{"compound": "diffusion of Nb along the Cu(111)–β-Si3N4(0001) coincidence boundary", "system": "near-coincidence 9:1 cell, rotated through 0°, Si3N4 layer under -0.3% and -0.3% in-plane strain", "method": "RPBE", "remark": "the same calculation in r2SCAN missed its lab check; an idealized interface", "substitutional niobium energy relative to the most stable niobium state there [eV]": 0.03, "ΔE(Nb_Cu–V_Cu) vs. the lowest-energy Nb configuration there [eV]": 0.00, "E(Nb interstitial or interstitialcy) − E(most stable Nb state there) [eV]": 0.26}